Computed values

* Pb2TiTcO6 (space group Pm): r2SCAN enthalpy of formation -2.01 eV per atom
* AuLuTe₂ (space group P3m1): r2SCAN+rVV10 ρ 8.51 g cm⁻³, energy relative to competing phases 71 meV/atom, cohesion energy 4.27 eV per atom
* VAl₂MgO₁₂H₁₂ (space group R3): a learned potential, on a structure that the potential relaxed and DFT didn't volume after relaxation with a machine-learning interatomic potential instead of DFT 7.16 Å^3/atom, ΔEf with both energy and relaxation from an ML potential instead of DFT -1.804 eV per atom, ML-potential decomposition energy (negative if stable, structure relaxed by the potential and not by DFT) 56 meV/atom
* Fe₃O₅ (space group P1̄): r2SCAN+U (remark: the magnetic order is undecided) largest local moment 3.96 μB, saturation magnetic polarisation Js 0.14 T, absolute spin polarisation at the Fermi level 22 %, min(E_non-FM) − EFM -157 meV per magnetic atom